Computed values

The (0001) face of PaPt₃ (space group P6₃/mmc) (slab: large) was studied in BEEF-vdW, on RPBE's structures, where its adsorption energy ΔE_C calculated with the BEEF-vdW functional equals 2.82 eV, its adsorption energy ΔE_O calculated with the BEEF-vdW functional equals -1.37 eV and its difference in adsorption energies ΔE_ads(C) − ΔE_ads(O) at the BEEF-vdW level equals 4.18 eV.